aqueous dissociation ([Bi(NO3)(H2O)7]^2+ = [Bi(NO3)(OH)(H2O)5]^+ + H2O + H^+), ligand, in any protonation state: nitrate; PBE0-D3(BJ)/SMD//B3LYP-D4 with 12 explicit outer waters (remark: the same calculation in ωB97M-V/SMD missed its lab check; the method's mean absolute error on like measurements is 2.2 log units; a species often fell apart among outer waters; a species may have a lower form); negative base-10 logarithm of the acid dissociation constant at 25 °C: 2.0
acid dissociation [Mn(C3H3O4)(H2O)4]⁺ ⇌ [Mn(C3H2O4)(H2O)4] + H⁺ in water, ligand, in any protonation state: malonate; PBE0-D3(BJ)/SMD//B3LYP-D4 with no outer waters and a literature proton hydration energy (remark: the same calculation in ωB97M-V/SMD missed its lab check; the method's mean absolute error on like measurements is 4.1 log units); negative base-10 logarithm of the acid dissociation constant at 25 °C: 3.0
acid dissociation [Au(C2HO4)(H2O)] ⇌ [Au(C2O4)(H2O)]⁻ + H⁺ in water, ligand, in any protonation state: oxalate; r2SCAN-D4/SMD//B3LYP-D4 with 12 explicit outer waters (remark: the same calculation in ωB97M-V/SMD missed its lab check; the method's mean absolute error on like measurements is 2.6 log units); negative base-10 logarithm of the acid dissociation constant at 25 °C: -0.7
acid dissociation [Ce(C2H6O7P2)(H2O)6]⁺ ⇌ [Ce(C2H5O7P2)(H2O)6] + H⁺ in water, ligand, in any protonation state: 1-hydroxyethane-1,1-diphosphonate; PBE0-D3(BJ)/SMD//B3LYP-D4 with no outer waters and a literature proton hydration energy (remark: the same calculation in ωB97M-V/SMD missed its lab check; the method's mean absolute error on like measurements is 4.1 log units); negative base-10 logarithm of the acid dissociation constant at 25 °C: 3.6
acid dissociation [Ru(CH2N5)(H2O)5]⁺ ⇌ [Ru(CH2N5)(OH)(H2O)4] + H⁺ in water, ligand, in any protonation state: 5-aminotetrazolate; ωB97M-V/SMD//B3LYP-D4 with 12 explicit outer waters plus a DLPNO-CCSD(T) correction found without them (remark: the same calculation in ωB97M-V/SMD missed its lab check; the method's mean absolute error on like measurements is 1.9 log units); negative base-10 logarithm of the acid dissociation constant at 25 °C: 7.7
aqueous dissociation ([Co(C2HO4)(H2O)5]^2+ = [Co(C2O4)(H2O)4]^+ + H2O + H^+), ligand, in any protonation state: oxalate; DLPNO-CCSD(T)/CBS//B3LYP-D4 plus ωB97M-V/SMD solvation with no outer waters and a literature proton hydration energy (remark: the same calculation in ωB97M-V/SMD missed its lab check; the method's mean absolute error on like measurements is 4.4 log units; a large T1 diagnostic); negative base-10 logarithm of the acid dissociation constant at 25 °C: -15.5
acid dissociation [Hg(CH3N5)(OH)(H2O)2]⁺ ⇌ [Hg(CH2N5)(OH)(H2O)2] + H⁺ in water, ligand, in any protonation state: 5-aminotetrazolate; PBE0-D3(BJ)/SMD//B3LYP-D4 with 12 explicit outer waters (remark: the same calculation in ωB97M-V/SMD missed its lab check; the method's mean absolute error on like measurements is 2.2 log units); negative base-10 logarithm of the acid dissociation constant at 25 °C: 2.6
deprotonation of [La(C2H3O2)(H2O)8]²⁺ in water to give [La(C2H3O2)(OH)(H2O)7]⁺ and H⁺, ligand, in any protonation state: acetate; r2SCAN-D4/SMD//B3LYP-D4 with 12 explicit outer waters (remark: the same calculation in ωB97M-V/SMD missed its lab check; the method's mean absolute error on like measurements is 2.6 log units); negative base-10 logarithm of the acid dissociation constant at 25 °C: 6.7
the aqueous equilibrium [Sc(C6H5O7)(H2O)4] ⇌ [Sc(C6H5O7)(OH)(H2O)3]⁻ + H⁺, ligand, in any protonation state: citrate; PBE0-D3(BJ)/SMD//B3LYP-D4 with no outer waters and a literature proton hydration energy (remark: the same calculation in ωB97M-V/SMD missed its lab check; the method's mean absolute error on like measurements is 4.1 log units); negative base-10 logarithm of the acid dissociation constant at 25 °C: 10.0
the aqueous equilibrium [Zn(CH2N5)2(H2O)4] ⇌ [Zn(CH2N5)2(OH)(H2O)]⁻ + 2 H2O + H⁺, ligand, in any protonation state: 5-aminotetrazolate; PBE0-D3(BJ)/SMD//B3LYP-D4 with 12 explicit outer waters (remark: the same calculation in ωB97M-V/SMD missed its lab check; the method's mean absolute error on like measurements is 2.2 log units); negative base-10 logarithm of the acid dissociation constant at 25 °C: 4.7
deprotonation of [Au(CH3N5)(OH)(H2O)2]²⁺ in water to give [Au(CH3N5)(OH)2(H2O)]⁺ and H⁺, ligand, in any protonation state: 5-aminotetrazolate; DLPNO-CCSD(T)/CBS//B3LYP-D4 plus ωB97M-V/SMD solvation with no outer waters and a literature proton hydration energy (remark: the same calculation in ωB97M-V/SMD missed its lab check; the method's mean absolute error on like measurements is 4.4 log units); negative base-10 logarithm of the acid dissociation constant at 25 °C: -8.9
the aqueous equilibrium [MoO2(C6H5O2)2] + H2O ⇌ [MoO2(C6H4O2)(C6H5O2)(H2O)]⁻ + H⁺, ligand, in any protonation state: catecholate; r2SCAN-D4/SMD//B3LYP-D4 with 12 explicit outer waters (remark: the same calculation in ωB97M-V/SMD missed its lab check; the method's mean absolute error on like measurements is 2.6 log units); negative base-10 logarithm of the acid dissociation constant at 25 °C: 0.6
acid ionization of [Co(C3H4N2)(H2O)5]³⁺ in water to H⁺ and the conjugate base [Co(C3H4N2)(OH)(H2O)4]²⁺, ligand, in any protonation state: imidazole; PBE0-D3(BJ)/SMD//B3LYP-D4 with no outer waters and a literature proton hydration energy (remark: the same calculation in ωB97M-V/SMD missed its lab check; the method's mean absolute error on like measurements is 4.1 log units; a species may have a lower form); negative base-10 logarithm of the acid dissociation constant at 25 °C: -3.1
acid dissociation [WO2(C3H3O4)2(H2O)] ⇌ [WO2(C3H3O4)2(OH)]⁻ + H⁺ in water, ligand, in any protonation state: malonate; ωB97M-V/C-PCM//B3LYP-D4 with no outer waters and a literature proton hydration energy (remark: the same calculation in ωB97M-V/SMD missed its lab check); negative base-10 logarithm of the acid dissociation constant at 25 °C: -10.5
acid ionization of [Ce(HO2)(H2O)7]³⁺ in water to H⁺ and the conjugate base [Ce(O2)(H2O)7]²⁺, ligand, in any protonation state: peroxide; r2SCAN-D4/SMD//B3LYP-D4 with 12 explicit outer waters (remark: the same calculation in ωB97M-V/SMD missed its lab check; the method's mean absolute error on like measurements is 2.6 log units); negative base-10 logarithm of the acid dissociation constant at 25 °C: -4.2
deprotonation of [Zr(C6H5O7)(OH)(H2O)4] in water to give [Zr(C6H5O7)(OH)2(H2O)2]⁻, H2O and H⁺, ligand, in any protonation state: citrate; LC-ωPBE-D3(BJ)/SMD//B3LYP-D4 with no outer waters and a literature proton hydration energy (remark: the same calculation in ωB97M-V/SMD missed its lab check; the method's mean absolute error on like measurements is 4.1 log units); negative base-10 logarithm of the acid dissociation constant at 25 °C: 2.3
deprotonation of [VO(NH3)(H2O)4]²⁺ in water to give [VO(NH3)(OH)(H2O)3]⁺ and H⁺; PBE0-D3(BJ)/SMD//B3LYP-D4 with 12 explicit outer waters (remark: the same calculation in ωB97M-V/SMD missed its lab check; the method's mean absolute error on like measurements is 2.2 log units); negative base-10 logarithm of the acid dissociation constant at 25 °C: 3.8
acid dissociation [WO(H2PO4)2(OH)2(H2O)] ⇌ [WO2(H2PO4)2(OH)(H2O)]⁻ + H⁺ in water, ligand, in any protonation state: phosphate; r2SCAN-D4/SMD//B3LYP-D4 with 12 explicit outer waters (remark: the same calculation in ωB97M-V/SMD missed its lab check; the method's mean absolute error on like measurements is 2.6 log units); negative base-10 logarithm of the acid dissociation constant at 25 °C: 1.2
acid dissociation [Bi(SO4)(H2O)6]⁺ ⇌ [Bi(SO4)(OH)(H2O)5] + H⁺ in water, ligand, in any protonation state: sulfate; ωB97M-V/SMD//B3LYP-D4 with no outer waters and a literature proton hydration energy (remark: this method missed its lab check; the method's mean absolute error on like measurements is 4.1 log units); negative base-10 logarithm of the acid dissociation constant at 25 °C: -0.1; standard-state reaction Gibbs free energy (25 °C): -0.4 kJ/mol
aqueous deprotonation step [TaO(C3H2O4)(OH)2(H2O)]⁻ → [TaO(C3H2O4)(OH)3]²⁻ + H⁺, ligand, in any protonation state: malonate; ωB97M-V/C-PCM//B3LYP-D4 with no outer waters and a literature proton hydration energy (remark: the same calculation in ωB97M-V/SMD missed its lab check); negative base-10 logarithm of the acid dissociation constant at 25 °C: 7.9
aqueous deprotonation step [MoOF(OH)3(H2O)]⁻ → [MoOF(OH)4]²⁻ + H⁺; ωB97M-V/SMD//B3LYP-D4 with 12 explicit outer waters (remark: this method missed its lab check; the method's mean absolute error on like measurements is 1.6 log units); negative base-10 logarithm of the acid dissociation constant at 25 °C: 9.7; standard-state reaction Gibbs free energy (25 °C): 55.6 kJ/mol
deprotonation of [Sn(C6H6O7)(H2O)2] in water to give [Sn(C6H5O7)(H2O)]⁻, H2O and H⁺, ligand, in any protonation state: citrate; ωB97M-V/SMD//B3LYP-D4 with 12 explicit outer waters (remark: this method missed its lab check; the method's mean absolute error on like measurements is 1.6 log units); negative base-10 logarithm of the acid dissociation constant at 25 °C: 2.8; standard-state reaction Gibbs free energy (25 °C): 16.2 kJ/mol
acid dissociation [Sr(C2O4)(H2O)6] ⇌ [Sr(C2O4)(OH)(H2O)5]⁻ + H⁺ in water, ligand, in any protonation state: oxalate; PBE0-D3(BJ)/SMD//B3LYP-D4 with no outer waters and a literature proton hydration energy (remark: the same calculation in ωB97M-V/SMD missed its lab check; the method's mean absolute error on like measurements is 4.1 log units); negative base-10 logarithm of the acid dissociation constant at 25 °C: 17.8